DFT results

* hexagonal Mg6NiIn2 in P-62m: r2SCAN optical dielectric constant (real part, 633 nm) -20, Im(ε) at 633 nm 30
* orthorhombic Pd8InBi2 in Immm: r2SCAN optical dielectric constant (real part, 633 nm) -8.7, Im(ε) at 633 nm 19